1. KCu2F5 [C2/c]: DFT-r2SCAN energy of formation -2.1 eV per atom
2. Sr2HfZrP4 [P2/m]: DFT-r2SCAN energy of formation -1.4 eV per atom
3. Am3AsSe2 [Immm]: r2SCAN+rVV10 energy of formation -1.9 eV per atom
4. KHgCdF6 [P312]: DFT-r2SCAN energy of formation -2.0 eV per atom
5. Rb6OCl4 [R-3c]: r2SCAN+rVV10 energy of formation -2.0 eV per atom
6. La3Zn3Ga8 [C2/m]: DFT-r2SCAN energy of formation -0.5 eV per atom
7. Pt12CuSn3 [P4/mmm]: DFT-r2SCAN energy of formation -0.3 eV per atom
8. Zn4GaAl [F-43m]: DFT-r2SCAN energy of formation 0.1 eV per atom
9. Ba4Mg3Au2 [C2/m]: DFT-r2SCAN energy of formation -0.4 eV per atom
10. V2Ru5Ge [Pbam]: DFT-r2SCAN energy of formation -0.3 eV per atom
11. Y2MgAg4Al3 [P-4m2]: DFT-r2SCAN energy of formation -0.3 eV per atom
12. RaNH [I4mm]: DFT-r2SCAN energy of formation -0.6 eV per atom
13. BaLaIO6 [P312]: DFT-r2SCAN energy of formation -2.0 eV per atom
14. KCoTaS3 [P21/m]: DFT-r2SCAN energy of formation -1.1 eV per atom
15. Y2TeSeS [C2/m]: r2SCAN+rVV10 energy of formation -2.0 eV per atom
16. MgAl [Pmma]: DFT-r2SCAN energy of formation 0.0 eV per atom
17. Sc3PdAl12 [P4/mmm]: DFT-r2SCAN energy of formation -0.4 eV per atom
18. KNaZnCl4 [P21/m]: r2SCAN+rVV10 energy of formation -1.9 eV per atom
19. LiPu2S3 [Immm]: DFT-r2SCAN energy of formation -2.0 eV per atom
20. Zr2TiNi2Pd2As4 [Pm]: DFT-r2SCAN energy of formation -0.8 eV per atom
21. Cr2FeAl [F-43m]: DFT-r2SCAN energy of formation 0.0 eV per atom
22. Ca4RhAg2 [R-3m]: DFT-r2SCAN energy of formation -0.3 eV per atom
23. Ca2RhAgN [P4/mmm]: DFT-r2SCAN energy of formation -0.6 eV per atom
24. C24H32N2NiO10 [P-1]: r2SCAN+rVV10 energy of formation -0.4 eV per atom
25. ScZrCoZn [F-43m]: DFT-r2SCAN energy of formation -0.3 eV per atom
26. Hf3Cu4Si4 [Immm]: DFT-r2SCAN energy of formation -0.5 eV per atom
27. copper difluoride (CuF2) [Cmmm]: DFT-r2SCAN energy of formation -1.7 eV per atom [experiment: CuF2 (P21/c): formation enthalpy -542.7 kJ/mol (298 K)]
28. Rb2FeTe2 [Ibam]: r2SCAN+rVV10 energy of formation -0.8 eV per atom
29. ScZnSi [P63/mmc]: DFT-r2SCAN energy of formation -0.6 eV per atom
30. Np2OBr8 [Immm]: r2SCAN+rVV10 energy of formation -1.5 eV per atom
31. CaGeSi [P2/m]: DFT-r2SCAN energy of formation -0.5 eV per atom
32. Ba2CrNbO6 [Fm-3m]: r2SCAN+U energy of formation -3.1 eV per atom